{"formula": "subsurface interstitial N under the Al-terminated NiAl(100) surface", "case": "the most weakly bound atom of an adsorbed layer of 4.5 N atoms/nm² (3 per cell), with the others left on the surface, most stable site 2.15 to 4.3 Å deep", "xc": "BEEF-vdW on rescaled rev-vdW-DF2 geometries", "remark": "the same calculation in rev-vdW-DF2 missed its lab check on pure metals", "ΔE vs. N(ads) [eV]": 2.55}